HfTiSe4 in P2/m, No. 10 | r²SCAN+rVV10 | ΔE_hull 15 meV atom⁻¹ | atomisation energy per atom 5.14 eV atom⁻¹ | volumetric mass density 6.34 g/cm^3 | SOC-corrected formation energy -1.409 eV atom⁻¹
MgZnSe2 in Pnma, No. 62 | r²SCAN+rVV10 | ΔE_hull 148 meV atom⁻¹ | atomisation energy per atom 3.23 eV atom⁻¹ | volumetric mass density 3.66 g/cm^3